Calculated properties

formula & space group & case & theory & remark & principal ¹⁷⁷Hf hyperfine value (smallest in size) [MHz] & principal ¹⁷⁷Hf hyperfine value (middle in size) [MHz] & principal ¹⁷⁷Hf hyperfine value (largest in size) [MHz] \\
\hline
baddeleyite-type HfO$_{2}$ & - & substitutional Ti impurity at the Hf site complexed with a substitutional C impurity at the O site, charge -1, spin 1/2, on the O site with 4 Hf at a mean 2.20 Å, about C1 symmetry, nucleus: Hf with 6 O at 2.03 to 2.28 Å and 1 C at 2.25 Å, 2.25 Å from the atom with the most spin & DFT-HSE06 & hardly checked against measurements for such a metal; this charge is never the stable one; the isotropic part lacks core polarization & 24.6 & 26.6 & 38.9 \\
HfZrO4 & Pc & W on Hf's site next to interstitial O, polar orthorhombic phase, Hf and Zr in alternate (001) planes, charge -2, spin 1, about C1 symmetry, nucleus: Hf with 7 O at 2.05 to 2.24 Å, 3.5 Å from the atom with the most spin & DFT-HSE06 & hardly checked against measurements for such a metal; the isotropic part lacks core polarization & 9.97 & 10.4 & 11.4 \\